| formula | space group | system | method | remark | result |
|---|---|---|---|---|---|
| pyrochlore Y2Mo2O7 | - | W replacing Mo (W_Mo), 1 in 8 | DFT (r2SCAN) | doubtful | spin polarisation of the electronic states near the Fermi level 99.96 %; total spin moment per cell 16 μB |
| CoAgCu4(110) surface | P4mm | 3.7 Å film | hybrid DFT (HSE06) | doubtful | spin polarisation of the electronic states near the Fermi level -2.54 % |
| GeCu2O4 | Fddd | Li replacing Ge (Li_Ge), 1 in 4 | DFT (PBEsol) | not the ground state | spin polarisation of the electronic states near the Fermi level 6.53 %; largest single-site spin moment (m_max) 0.311 μB |
| Ba2Ru7O18 | P-1 | Au substituting for Ru (site 4 of 4), 1 in 7 | DFT (r2SCAN) | doubtful: the cells may be in different spin or electronic states, so their differences needn't come from the stated change | spin polarisation of the electronic states near the Fermi level -22.34 %; total spin moment per cell 5.15 μB |
| FeCo7(11-20) surface | P-6m2 | 4.9 Å film | HISS | - | spin polarisation of the electronic states near the Fermi level 88.42 %; largest single-site spin moment (m_max) 3.362 μB |
| NpPd2Ge2(100) surface | I4/mmm | 8.2 Å film | mBEEF | - | spin polarisation of the electronic states near the Fermi level 54.84 %; largest single-site spin moment (m_max) 4.210 μB |
| CaIrO3 | Cmcm | - | BLYP | - | spin polarisation of the electronic states near the Fermi level -7.31 % |
| RuFeSi(100) surface | Cmcm | 3.8 Å film | DFT (LDA) | - | spin polarisation of the electronic states near the Fermi level 24.86 %; largest single-site spin moment (m_max) 1.351 μB |